monoclinic (P21/c) Hf0.5Zr0.5O2 with N on 3.12% of the anion sites and F on 3.12% of the anion sites (cell and ions relaxed to zero stress, single Hf16Zr16O60N2F2 SQS cell) was studied in DFT-r2SCAN, where its mean static k value at fixed strain equals 18.5, its ε_min^S (static, smallest principal value) equals 15.7, its intermediate principal static κ at fixed strain equals 19.5 and its highest principal static k value at fixed strain equals 20.4.

The band of the symmetric C-H stretch of CH3 bonded to In (2 modes per cell) at the reacting site after the step O-H* + InMe3 → O-InMe2* + CH4 on hydroxylated m-HfO2(-111) surface (OH coverage: 2.3 nm⁻² terminal, 2.3 nm⁻² bridging) (slab model with a cell area of 1.3 nm²) was studied in r2SCAN+rVV10 (remark: such values missed their lab check in r2SCAN+rVV10; noisy force constants; the product may have lower forms), where its ν̃_harm of the band's lowest-wavenumber component equals 2998 cm^-1 and its highest harmonic frequency in the band equals 3026 cm^-1.